Calculated properties

DFT (PBE) predicts that a 2D sheet of BiNbS2Se2 (+1.5% biaxial strain in its plane) has a strain energy per atom of 3.767 meV/atom and a mean normal membrane stress (tension positive) of 0.887 N/m.
rev-vdW-DF2 gives hexagonal GST147 (-2.4% biaxial strain in the (0001) plane) a strain energy per atom of 8.604 meV/atom and an average in-plane stress (σxx + σyy)/2 (tensile > 0) of -1.844 GPa.
PBE+D3(BJ) gives vacancy-ordered double perovskite cesium hexaiodostannate(IV) (-1% uniaxial strain along [001]) a strain energy per atom of 0.079 meV/atom and a uniaxial stress σ (positive in tension) of -0.070 GPa.
PET-OMAD-S (machine-learned potential) predicts that rubidium yttrium sulfide (RbYS2) (R-3m) (+1% biaxial strain in the (11-20) plane) has a strain energy per atom of 1.475 meV/atom and an average in-plane stress (σxx + σyy)/2 (tensile > 0) of 0.894 GPa.
PET-MAD-S 1.6 (machine-learned potential) gives Zn3S2Se (P3m1) (+2.4% biaxial strain in the (11-20) plane) a strain energy per atom of 9.981 meV/atom and an average in-plane stress (σxx + σyy)/2 (tensile > 0) of 3.131 GPa.
PET-OMat-S (machine-learned potential) predicts that GeSi7 (R3m) (-3% uniaxial strain along [0001]) has a strain energy per atom of 10.12 meV/atom and a uniaxial stress σ (positive in tension) of -5.189 GPa.
PET-OMAD-S (machine-learned potential) gives the Ag-In-Bi compound AgInBi2 (Immm) (+1% biaxial strain in the (001) plane) a strain energy per atom of 0.867 meV/atom and an average in-plane stress (σxx + σyy)/2 (tensile > 0) of 0.481 GPa.
SevenNet-0 (machine-learned potential) gives ordered Cd0.6Zn0.4Se (R3m) (+0.5% biaxial strain in the (11-20) plane) a strain energy per atom of 0.327 meV/atom and an average in-plane stress (σxx + σyy)/2 (tensile > 0) of 0.380 GPa.
DFT (PBEsol) gives wurtzite-derived β-copper(I) gallium oxide (-0.5% biaxial strain in the (100) plane) a strain energy per atom of 0.352 meV/atom and an average in-plane stress (σxx + σyy)/2 (tensile > 0) of -0.976 GPa.
PET-OMat-S (machine-learned potential) gives the Ti-Zn compound TiZn2 (P6_3/mmc) (-0.5% uniaxial strain along [11-20]) a strain energy per atom of 0.199 meV/atom and a uniaxial stress σ (positive in tension) of -0.818 GPa.
PET-MAD-S 1.6 (machine-learned potential) predicts that SnGePb6 (P-42m) (+1.5% biaxial strain in the (001) plane) has a strain energy per atom of 2.198 meV/atom and an average in-plane stress (σxx + σyy)/2 (tensile > 0) of 0.606 GPa.
SevenNet-0 (machine-learned potential) predicts that a 2D sheet of Mn2P2S3Te3 (+1% biaxial strain in its plane) has a strain energy per atom of 0.988 meV/atom and a mean normal membrane stress (tension positive) of 0.425 N/m.
DFT-LDA predicts that ordered Sn0.2Ge0.1Si0.7 (Imm2) (+1.5% shear strain between [001] and [100]) has a strain energy per atom of 0.927 meV/atom and a shear stress component of 0.911 GPa.
PET-OMat-S (machine-learned potential) gives MnPtNi6 (Fm-3m) (+1.5% uniaxial strain along [001]) a strain energy per atom of 1.241 meV/atom and a uniaxial stress σ (positive in tension) of 2.300 GPa.
DFT (PBE) predicts that Si4Ge3C (P-43m) (+1.5% biaxial strain in the (001) plane) (remark: doubtful: it includes the strain energy of another functional's geometry) has a strain energy per atom of -4.942 meV/atom.
DFT (PBE) gives zinc(II) sulfide (ZnS) (P3m1) (+2.25% shear strain between [1-100] and [11-20]) a strain energy per atom of 1.071 meV/atom and a shear stress component of 0.783 GPa.
PET-OMat-S (machine-learned potential) predicts that anatase-type ZrO2 (I41/amd) (+3% biaxial strain in the (001) plane) has a strain energy per atom of 20.53 meV/atom and an average in-plane stress (σxx + σyy)/2 (tensile > 0) of 7.335 GPa.
optB86b-vdW gives WMoS2Se2 (P3m1) (+1.5% biaxial strain in the (0001) plane) (remark: doubtful: it includes the strain energy of another functional's geometry) a strain energy per atom of 0.280 meV/atom.
SevenNet-l3i5 (machine-learned potential) predicts that Sn3GeSi2 (P3m1) (+0.5% biaxial strain in the (10-10) plane) has a strain energy per atom of 0.382 meV/atom and an average in-plane stress (σxx + σyy)/2 (tensile > 0) of 0.434 GPa.
r2SCAN meta-GGA gives Tl3SbS3 (R3m) (+0.75% uniaxial strain along [11-20]) a strain energy per atom of 0.111 meV/atom and a uniaxial stress σ (positive in tension) of 0.150 GPa.
PET-MAD-S 1.6 (machine-learned potential) predicts that hafnium tungsten nitride (HfWN2) (P-6m2) (-0.8% uniaxial strain along [0001]) has a strain energy per atom of 1.144 meV/atom and a uniaxial stress σ (positive in tension) of -4.221 GPa.
PET-OMat-S (machine-learned potential) predicts that the Pd-Ni compound PdNi2 (C2/c) (+1.6% biaxial strain in the (010) plane) has a strain energy per atom of 6.347 meV/atom and an average in-plane stress (σxx + σyy)/2 (tensile > 0) of 5.016 GPa.
DFT (PBE) gives magnesium zinc oxide (Mg2ZnO3) (P-6m2) (-1.2% uniaxial strain along [1-100]) a strain energy per atom of 0.527 meV/atom and a uniaxial stress σ (positive in tension) of -1.147 GPa.
non-SCC DFTB (tight binding) gives Si5C3 (P-43m) (+3% biaxial strain in the (001) plane) a strain energy per atom of 15.99 meV/atom and an average in-plane stress (σxx + σyy)/2 (tensile > 0) of 5.705 GPa.
MACE-MPA-0 (machine-learned potential) predicts that the Pt-Ni-Al compound PtNiAl2 (Pmn2_1) (+0.5% biaxial strain in the (100) plane) has a strain energy per atom of 0.326 meV/atom and an average in-plane stress (σxx + σyy)/2 (tensile > 0) of 0.730 GPa.
r2SCAN meta-GGA gives ordered RuGe0.5Si0.5 (P2_1) (-0.75% uniaxial strain along [010]) a strain energy per atom of 0.438 meV/atom and a uniaxial stress σ (positive in tension) of -1.386 GPa.
SevenNet-l3i5 (machine-learned potential) gives zinc-blende carborundum (+1.5% uniaxial strain along [110]) a strain energy per atom of 2.358 meV/atom and a uniaxial stress σ (positive in tension) of 4.806 GPa.
DFT-LDA gives Ga3AlO6 (Cm) (+1.5% biaxial strain in the (001) plane) a strain energy per atom of 4.769 meV/atom and an average in-plane stress (σxx + σyy)/2 (tensile > 0) of 5.064 GPa.
PET-OMat-S (machine-learned potential) gives HfZrO4 (Cmmm) (+0.8% uniaxial strain along [001]) a strain energy per atom of 0.950 meV/atom and a uniaxial stress σ (positive in tension) of 2.867 GPa.
PBE+D3(BJ) gives CaMgAsI (Pmm2) (+2% biaxial strain in the (001) plane) a strain energy per atom of 2.386 meV/atom and an average in-plane stress (σxx + σyy)/2 (tensile > 0) of 0.494 GPa.
SevenNet-0 (machine-learned potential) gives ordered Si0.5Ge0.5 (Imm2) (+2% biaxial strain in the (001) plane) a strain energy per atom of 6.747 meV/atom and an average in-plane stress (σxx + σyy)/2 (tensile > 0) of 2.430 GPa.
MEAM (force field) gives the Fe-Co-Ni compound FeCoNi2 (Pmm2) (+1.2% biaxial strain in the (100) plane) a strain energy per atom of 2.788 meV/atom and an average in-plane stress (σxx + σyy)/2 (tensile > 0) of 3.250 GPa.